{"compound": "HfNb2C3", "space_group": "P-3m1", "system": "Zr substituting for Nb, 1 in 8", "method": "r2SCAN+SOC", "DOS within ~0.4 eV of EF [states/eV per atom]": 0.276}
{"compound": "Ag8CuIn3", "space_group": "P3m1", "system": "neutral Ag-on-Cu antisite, 48-atom cell, from the pure elements", "method": "r2SCAN", "remark": "doubtful: the cells may differ in a second way, such as a distortion that only some of them made, so their differences needn't come from the stated change", "formation enthalpy [eV]": -0.69}